Simulation summary

With r2SCAN, we obtain for TlHgZrF7 (space group Cmcm) an electrons per atom (filled shells, Zr 4d) of 1.5, a band centre from the valence band top (filled shells, Zr 4d) of -3.32 eV, an electrons per atom (filled shells, F 2p) of 5.6 and a band centre from the valence band top (filled shells, F 2p) of -2.27 eV. With r2SCAN, we obtain for As4 Cu2 Mn2 Sr3 (space group P-3m1) a mean electron mass of 1.10 m_e.